Calculated properties

PBEsol predicts that Zr₂In in Cmcm has a density of electronic states g(E) within roughly 0.2 eV on either side of the Fermi level of 0.936 states/eV per atom.